First-principles data

double perovskite CrFeLa2O6 in P2_1/c, at a temperature of 300 K | r2SCAN+U | ω at 50% κ_ph accumulation 55 1/cm | ω at 90% κ_ph accumulation 215 1/cm
EuZrS3 in Pnma, at 300 K | r2SCAN | ω at 50% κ_ph accumulation 47 1/cm | ω at 90% κ_ph accumulation 158 1/cm